Computed values

BaLaON (Pmc21) by DFT-r2SCAN -> elastic constant (C11) 93.5 GPa, elastic constant (C12) 69.9 GPa, elastic constant (C13) 53.1 GPa, elastic constant (C22) 84.4 GPa, elastic constant (C23) 53.9 GPa, elastic constant (C33) 50.3 GPa
MnTaO4 (P-1) by r2SCAN+U -> elastic constant (C11) 251 GPa, elastic constant (C12) 142 GPa, elastic constant (C13) 150 GPa, elastic constant (C22) 356 GPa, elastic constant (C23) 127 GPa, elastic constant (C33) 267 GPa